DFT results

Formula; Symmetry; System; Theory; γ_surf [J/m2]
AgCuAl2O4; R-3m; (10-14) surface; r2SCAN+rVV10; 1.26